DFT results

| Formula | Space group | System | Functional | Remark | Result |
|---|---|---|---|---|---|
| orthorhombic ordered Ta₀.₅Nb₀.₅Sb | #44 | - | DFT (PBEsol) | - | density of states at the Fermi level 0.116 states/eV per atom |
| WReO6 | P4/mmm | at 3 GPa | r2SCAN meta-GGA | - | density of states at the Fermi level 0.166 states/eV per atom |
| hexagonal cobalt ditelluride | #194 | - | LDA (VWN) | - | density of states at the Fermi level 0.718 states/eV per atom |
| tetragonal intermetallic Al₃Sn | #139 | - | r2SCAN meta-GGA | - | density of states at the Fermi level 0.383 states/eV per atom; mean magnitude of the group velocity on the Fermi surface 13.94 10⁵ m/s |
| MgP2TiSe6 | C2 | - | r2SCAN+D3(BJ) | not the ground state | density of states at the Fermi level 0.260 states/eV per atom; spin polarisation near the Fermi level 43.60 %; largest single-site spin moment (m_max) 1.191 Bohr magnetons |
| B20 nickel monosilicide | #198 | - | LAK | - | density of states at the Fermi level 0.308 states/eV per atom |
| hexagonal ordered Sn₀.₅Ge₀.₅ | #194 | at 6 GPa | PW91 | - | density of states at the Fermi level 0.518 states/eV per atom |
| Heusler MgNi2In | Fm-3m | -0.75% biaxial strain in the (001) plane | optB88-vdW | - | density of states at the Fermi level 0.587 states/eV per atom; mean magnitude of the group velocity on the Fermi surface 6.003 10⁵ m/s; elastic strain energy 0.450 meV per atom; mean in-plane stress σ∥ (positive = tensile) -0.650 GPa |